Computed values

Within HSE06, CoGeMn2 (space group P4/mmm) ((001)-plane biaxial strain: +3%, cell clamped out of plane) (remark: doubtful: it relaxed to a cell whose proportions differ from the given one's by over 8%) is found to have a calculated band gap of 0.00 eV.